crystal	symmetry	method	result	measured
Sr2Pd4AuBi3	P-4m2	r²SCAN+rVV10	average QTAIM charge of Sr 1.45 e; average QTAIM charge of Pd -0.58 e; average QTAIM charge of Au -0.55 e; average QTAIM charge of Bi -0.01 e	-
barium silver arsenide (Ba6Ag2As)	#14	r²SCAN	avg. Bader vol. (Ba) 45.6 Å^3; avg. Bader vol. (Ag) 59.4 Å^3; avg. Bader vol. (As) 46.5 Å^3	-
Sr-Ca-Rh-Sn compound Sr2CaRh4Sn3	#115	r²SCAN	interband contribution to ε_2 at 0.5 eV 71; interband contribution to ε_2 at 0.75 eV 43; interband contribution to ε_2 at 1 eV 30; interband contribution to ε_2 at 1.25 eV 24; interband contribution to ε_2 at 1.5 eV 17; interband contribution to ε_2 at 2 eV 16	-
nickel palladium germanide (NiPd3Ge2)	#72	r²SCAN	unscreened free-electron (Drude) plasma energy 3.15 eV; minimum Drude plasma frequency over polarization directions 2.91 eV; position of the lowest plasmon resonance 16.51 eV; negative of the ratio of the real to the imaginary part of the permittivity at 633 nm 0.22; solar absorptance α_s (opaque) 42 %; T_lum (film thickness 10 nm) 26 %	-
calcium tin oxide (Ca2SnO4)	#74	r²SCAN	energy offset between the first and second valence bands 0.34 eV	-
BCl4Fr	#31	HSE	calculated E_g 6.8 eV	-
vanadium indium carbide (V2InC)	#166	r²SCAN	nearest-neighbour bond length d(V–C) 2.03 Å; nearest-neighbour bond length d(V–In) 2.93 Å	-
scandium americium niobium oxide (ScAm2NbO7)	#74	r²SCAN shifted to the HSE06 gap	calculated absorption edge offset above E_g 0.21 eV; absorption threshold for vertical transitions at α = 10 μm⁻¹ 3.02 eV; α_dir(589 nm) 0.00 per μm; ideal PCE at 0.5 μm absorber thickness (direct transitions only) 8.0 %	-
NaCaPO4	Cmcm	HSE	calculated E_g 6.7 eV	-
InOSbSc4	#63	r²SCAN	net spin magnetic moment including spin–orbit interaction 1.65 μB per formula unit	-
CsCe2Se5	Cmcm	r²SCAN+rVV10	E_F-referenced center of mass of the occupied Se 4p partial DOS -2.44 eV	-
Cl2NdO2Pr	#99	r²SCAN	avg. Bader vol. (Pr) 17.7 Å^3; avg. Bader vol. (Nd) 17.2 Å^3; avg. Bader vol. (O) 12.9 Å^3; avg. Bader vol. (Cl) 26.2 Å^3	-
Ni3SiTa2 Laves phase	-	r²SCAN	net magnetization 0.5 μB/atom	-
La3SbSe2	P-3m1	r²SCAN+rVV10	ΔH_f -2.0 eV/atom	-
Hf3CoCu2Al3	P-62m	r²SCAN	absorption cross section per unit volume of a small sphere in water from 400 to 700 nm 14 μm²/μm³; absorption cross section per unit volume of a small sphere in water from 700 to 1350 nm 5.4 μm²/μm³	-
sodium chromium phosphide (Na6CrP4)	#186	HSE	calculated smallest direct gap 1.15 eV; calculated E_g^SOC 1.08 eV	-
strontium tantalum germanide (SrTaGe3)	#194	r²SCAN	L* 77; a* 2; b* 3; CIELAB chroma C* 4	-
christelite (Cu2Zn3(SO4)2(OH)6·4H2O)	-	r²SCAN	net magnetization 0.0 μB/atom	-
CaMgNi2In4	Amm2	r²SCAN	absorption cross section per unit volume of a small sphere in water from 400 to 700 nm 15 μm²/μm³; absorption cross section per unit volume of a small sphere in water from 700 to 1350 nm 5.7 μm²/μm³	-
C15H16Cl4S2Sn	#15	r²SCAN+rVV10	electric field gradient (EFG) V_zz at tin nuclei -5.14 ×10²¹ V/m²; tin electric field gradient (EFG) asymmetry parameter 0.23; electric field gradient (EFG) V_zz at sulfur nuclei -16.1 ×10²¹ V/m²; sulfur electric field gradient (EFG) asymmetry parameter 0.83; modulus of the sulfur nuclear quadrupole coupling e²Qq/h 27.1 MHz; highest S NQR frequency 15.0 MHz	-
lithium protactinium zirconium selenide (Li4Pa3ZrSe8)	#166	r²SCAN	atomic volume 23 Å³/atom	-
mercury zinc nickel fluoride (HgZnNiF6)	#163	r²SCAN+U	calculated E_g 2.5 eV	-
Cu2In2O5	Pna21	HSE	largest unsigned sphere-projected magnetic moment among copper sites 0.72 μB; largest unsigned sphere-projected magnetic moment among oxygen sites 0.14 μB	-
HIO4Zn	#9	r²SCAN+rVV10 shifted to the HSE06 gap	RI (long-wavelength limit) 1.86; high-frequency dielectric constant ε_∞ 3.46; refractive index at 589 nm 1.90; static electronic birefringence 0.102; birefringence at 589 nm 0.111; Abbe's number 29	-
scandium copper germanide (ScCuGe)	#189	HSE	calculated E_g 0.0 eV	-
Na2Pd(SO4)2	P-1	r²SCAN	calculated smallest direct gap 2.11 eV	-
francium americium oxide (Fr2AmO4)	#139	r²SCAN	net magnetization 0.0 μB/atom	-
Sc-Zr-In compound ScZrIn2	#47	r²SCAN	In 5p orbital occupancy per atom 2.4; E_F-referenced center of mass of the occupied In 5p partial DOS -2.68 eV	-
SrCaBi4	Pm	r²SCAN+rVV10	interband contribution to ε_2 at 0.5 eV 41; interband contribution to ε_2 at 0.75 eV 32; interband contribution to ε_2 at 1 eV 30; interband contribution to ε_2 at 1.25 eV 23; interband contribution to ε_2 at 1.5 eV 20; interband contribution to ε_2 at 2 eV 15	-
TiOBr	Pmmn	r²SCAN+U+rVV10	hull distance 0.0 meV per atom; density 4.22 g/cm3	density 4.22 g/cm³ (293 K, pycnometry)
C20H14N4O4	#2	r²SCAN+rVV10	shear modulus G 4.8 GPa; Young's modulus E 13.0 GPa; Poisson's ratio 0.35; density 1.51 g/cm3; inverse volume compressibility 12.2 GPa; universal elastic anisotropy index 5.1	-
CsCaP3O9	Pnma	r²SCAN shifted to the HSE06 gap	refractive index for 589 nm light polarised parallel to the a-axis 1.54; RI at 589 nm (along b) 1.52; refractive index n_c at 589 nm 1.53	-